First-principles data

[r2SCAN] VCoRh2 in P4/mmm, #123: unscreened intraband plasma energy = 4.97 eV, minimum Drude plasma frequency over polarization directions = 4.46 eV, lowest bulk plasmon energy = 9.77 eV, LSPR quality factor −ε′/ε″ (λ = 633 nm) = 0.10, αs (opaque sample) = 32 %, light transmittance τv of a 10 nm layer = 8 %
[r²SCAN+rVV10] AuGeSe3 in C2/m, #12: unscreened intraband plasma energy = 2.51 eV, minimum Drude plasma frequency over polarization directions = 0.72 eV, lowest bulk plasmon energy = 0.80 eV, transparency bandwidth above the plasmon resonance = 0.39 eV, αs (opaque sample) = 65 %, light transmittance τv of a 10 nm layer = 44 %
[r2SCAN] Sr4PdAg3 in Pmm2, #25: unscreened intraband plasma energy = 3.80 eV, minimum Drude plasma frequency over polarization directions = 2.94 eV, lowest bulk plasmon energy = 5.83 eV, LSPR quality factor −ε′/ε″ (λ = 633 nm) = 0.64, αs (opaque sample) = 40 %, light transmittance τv of a 10 nm layer = 44 %
[r2SCAN] PdCu5Al2 in Pbam, #55: unscreened intraband plasma energy = 7.02 eV, minimum Drude plasma frequency over polarization directions = 6.71 eV, LSPR quality factor −ε′/ε″ (λ = 633 nm) = 1.5, αs (opaque sample) = 25 %, light transmittance τv of a 10 nm layer = 46 %, mean interband ε″ (800–2500 nm) = 22
[r2SCAN] V4MoCr3 in Pmmm, #47: unscreened intraband plasma energy = 5.48 eV, minimum Drude plasma frequency over polarization directions = 4.36 eV, lowest bulk plasmon energy = 10.68 eV, αs (opaque sample) = 39 %, light transmittance τv of a 10 nm layer = 14 %, width of the hyperbolic frequency range = 0.00 eV
[r2SCAN] CaPd3Sn2 in P6/mmm, #191: unscreened intraband plasma energy = 4.97 eV, minimum Drude plasma frequency over polarization directions = 3.74 eV, lowest bulk plasmon energy = 12.33 eV, LSPR quality factor −ε′/ε″ (λ = 633 nm) = 0.61, αs (opaque sample) = 42 %, light transmittance τv of a 10 nm layer = 42 %
[r2SCAN] Y6PtSe2S3 in C2/m, #12: unscreened intraband plasma energy = 2.86 eV, minimum Drude plasma frequency over polarization directions = 2.20 eV, lowest bulk plasmon energy = 16.61 eV, LSPR quality factor −ε′/ε″ (λ = 633 nm) = 0.66, αs (opaque sample) = 48 %, light transmittance τv of a 10 nm layer = 60 %
[r2SCAN] Ca3MgRh in C2/m, #12: unscreened intraband plasma energy = 3.38 eV, minimum Drude plasma frequency over polarization directions = 2.87 eV, lowest bulk plasmon energy = 9.55 eV, LSPR quality factor −ε′/ε″ (λ = 633 nm) = 0.74, αs (opaque sample) = 34 %, light transmittance τv of a 10 nm layer = 46 %
[r2SCAN] Sc2NiPt in Fm-3m, #225: unscreened intraband plasma energy = 6.09 eV, lowest bulk plasmon energy = 11.95 eV, LSPR quality factor −ε′/ε″ (λ = 633 nm) = 0.40, αs (opaque sample) = 39 %, light transmittance τv of a 10 nm layer = 52 %, mean interband ε″ (800–2500 nm) = 15
[r2SCAN] PdAuIn2 in P-3m1, #164: unscreened intraband plasma energy = 7.57 eV, minimum Drude plasma frequency over polarization directions = 5.72 eV, lowest bulk plasmon energy = 9.00 eV, LSPR quality factor −ε′/ε″ (λ = 633 nm) = 1.4, αs (opaque sample) = 25 %, light transmittance τv of a 10 nm layer = 38 %
[r2SCAN] Ti2CuSb3 in P-4m2: unscreened intraband plasma energy = 3.57 eV, minimum Drude plasma frequency over polarization directions = 1.75 eV, lowest bulk plasmon energy = 17.17 eV, αs (opaque sample) = 47 %, light transmittance τv of a 10 nm layer = 22 %, width of the hyperbolic frequency range = 0.00 eV
[r2SCAN] Ta3GeC2 in P6_3/mmc, #194: unscreened intraband plasma energy = 4.78 eV, minimum Drude plasma frequency over polarization directions = 4.57 eV, lowest bulk plasmon energy = 22.46 eV, LSPR quality factor −ε′/ε″ (λ = 633 nm) = 0.24, αs (opaque sample) = 34 %, light transmittance τv of a 10 nm layer = 19 %
[r2SCAN] Mg4NiZn in I4/mcm, #140: unscreened intraband plasma energy = 6.24 eV, minimum Drude plasma frequency over polarization directions = 5.52 eV, lowest bulk plasmon energy = 11.73 eV, LSPR quality factor −ε′/ε″ (λ = 633 nm) = 0.79, αs (opaque sample) = 24 %, light transmittance τv of a 10 nm layer = 20 %
[r2SCAN] Y3MgZn8 in R3m, #160: unscreened intraband plasma energy = 3.43 eV, minimum Drude plasma frequency over polarization directions = 2.70 eV, lowest bulk plasmon energy = 13.09 eV, LSPR quality factor −ε′/ε″ (λ = 633 nm) = 0.66, αs (opaque sample) = 31 %, light transmittance τv of a 10 nm layer = 24 %
[r2SCAN] Sc2RuAl in P4/mmm: unscreened intraband plasma energy = 4.60 eV, minimum Drude plasma frequency over polarization directions = 4.27 eV, lowest bulk plasmon energy = 13.39 eV, αs (opaque sample) = 47 %, light transmittance τv of a 10 nm layer = 20 %, width of the hyperbolic frequency range = 0.00 eV
[r2SCAN] TiCo2Pd in P4/mmm, #123: unscreened intraband plasma energy = 3.93 eV, minimum Drude plasma frequency over polarization directions = 3.86 eV, lowest bulk plasmon energy = 11.11 eV, αs (opaque sample) = 40 %, light transmittance τv of a 10 nm layer = 8 %, width of the hyperbolic frequency range = 0.00 eV
[r2SCAN] V3MoMn2 in P4/mmm, #123: unscreened intraband plasma energy = 3.61 eV, minimum Drude plasma frequency over polarization directions = 1.43 eV, lowest bulk plasmon energy = 12.37 eV, αs (opaque sample) = 39 %, light transmittance τv of a 10 nm layer = 16 %, width of the hyperbolic frequency range = 0.00 eV
[r2SCAN] PrOs2Si2 in I4/mmm, #139: unscreened intraband plasma energy = 4.72 eV, minimum Drude plasma frequency over polarization directions = 3.99 eV, lowest bulk plasmon energy = 17.64 eV, αs (opaque sample) = 49 %, light transmittance τv of a 10 nm layer = 40 %, width of the hyperbolic frequency range = 0.00 eV
[r2SCAN] Ba2In4Sn3Ge in P-4m2, #115: unscreened intraband plasma energy = 5.05 eV, minimum Drude plasma frequency over polarization directions = 1.30 eV, lowest bulk plasmon energy = 10.92 eV, αs (opaque sample) = 39 %, light transmittance τv of a 10 nm layer = 17 %, width of the hyperbolic frequency range = 0.77 eV
[r2SCAN] CoGa3 in Pnma, #62: unscreened intraband plasma energy = 3.54 eV, minimum Drude plasma frequency over polarization directions = 3.41 eV, lowest bulk plasmon energy = 15.05 eV, αs (opaque sample) = 47 %, light transmittance τv of a 10 nm layer = 20 %, width of the hyperbolic frequency range = 0.00 eV
[r2SCAN] Ba2CaPd4Ge3 in P-4m2, #115: unscreened intraband plasma energy = 3.22 eV, minimum Drude plasma frequency over polarization directions = 2.17 eV, lowest bulk plasmon energy = 12.08 eV, LSPR quality factor −ε′/ε″ (λ = 633 nm) = 0.50, αs (opaque sample) = 46 %, light transmittance τv of a 10 nm layer = 48 %
[r2SCAN] Mg6CuZn in I4/mmm: unscreened intraband plasma energy = 7.67 eV, lowest bulk plasmon energy = 11.41 eV, LSPR quality factor −ε′/ε″ (λ = 633 nm) = 2.0, αs (opaque sample) = 14 %, light transmittance τv of a 10 nm layer = 20 %, width of the hyperbolic frequency range = 0.00 eV
[r2SCAN] Y3Ni3Ge in C2/m: unscreened intraband plasma energy = 2.87 eV, minimum Drude plasma frequency over polarization directions = 1.89 eV, lowest bulk plasmon energy = 14.23 eV, LSPR quality factor −ε′/ε″ (λ = 633 nm) = 0.28, αs (opaque sample) = 41 %, light transmittance τv of a 10 nm layer = 28 %
[r2SCAN] Y8Si11 in Imm2: unscreened intraband plasma energy = 2.59 eV, minimum Drude plasma frequency over polarization directions = 1.83 eV, lowest bulk plasmon energy = 15.61 eV, αs (opaque sample) = 46 %, light transmittance τv of a 10 nm layer = 23 %, width of the hyperbolic frequency range = 0.00 eV
[r2SCAN] Sc3Zn2Ga in P-3m1: unscreened intraband plasma energy = 3.66 eV, minimum Drude plasma frequency over polarization directions = 3.59 eV, lowest bulk plasmon energy = 13.68 eV, αs (opaque sample) = 48 %, light transmittance τv of a 10 nm layer = 23 %, width of the hyperbolic frequency range = 0.00 eV
[r2SCAN] TiMo2AlC2 in P63/mmc: unscreened intraband plasma energy = 3.36 eV, minimum Drude plasma frequency over polarization directions = 2.42 eV, lowest bulk plasmon energy = 23.73 eV, αs (opaque sample) = 48 %, light transmittance τv of a 10 nm layer = 28 %, width of the hyperbolic frequency range = 0.00 eV
[r2SCAN] Mo2Zn9Ga3 in P-3m1, #164: unscreened intraband plasma energy = 4.14 eV, minimum Drude plasma frequency over polarization directions = 4.02 eV, lowest bulk plasmon energy = 14.45 eV, αs (opaque sample) = 53 %, light transmittance τv of a 10 nm layer = 32 %, width of the hyperbolic frequency range = 0.00 eV
[r2SCAN] La2FeCoSi2 in P-4m2: unscreened intraband plasma energy = 2.35 eV, minimum Drude plasma frequency over polarization directions = 2.26 eV, lowest bulk plasmon energy = 14.66 eV, αs (opaque sample) = 49 %, light transmittance τv of a 10 nm layer = 35 %, width of the hyperbolic frequency range = 0.00 eV
[r2SCAN] Ca2Rh3CuGe4 in P-4m2, #115: unscreened intraband plasma energy = 4.38 eV, minimum Drude plasma frequency over polarization directions = 3.02 eV, lowest bulk plasmon energy = 15.81 eV, LSPR quality factor −ε′/ε″ (λ = 633 nm) = 1.3, αs (opaque sample) = 32 %, light transmittance τv of a 10 nm layer = 45 %
[r2SCAN] CaSc2Ag3 in P4/mmm, #123: unscreened intraband plasma energy = 4.65 eV, minimum Drude plasma frequency over polarization directions = 3.62 eV, lowest bulk plasmon energy = 10.89 eV, LSPR quality factor −ε′/ε″ (λ = 633 nm) = 0.47, αs (opaque sample) = 38 %, light transmittance τv of a 10 nm layer = 48 %
[r2SCAN] Co3Al9Si in P63/mmc: unscreened intraband plasma energy = 3.58 eV, minimum Drude plasma frequency over polarization directions = 3.26 eV, lowest bulk plasmon energy = 18.93 eV, LSPR quality factor −ε′/ε″ (λ = 633 nm) = 0.04, αs (opaque sample) = 38 %, light transmittance τv of a 10 nm layer = 16 %
[r2SCAN] Ba2Pd2Zn15 in R-3m, #166: unscreened intraband plasma energy = 3.73 eV, minimum Drude plasma frequency over polarization directions = 3.05 eV, lowest bulk plasmon energy = 11.63 eV, LSPR quality factor −ε′/ε″ (λ = 633 nm) = 0.57, αs (opaque sample) = 28 %, light transmittance τv of a 10 nm layer = 21 %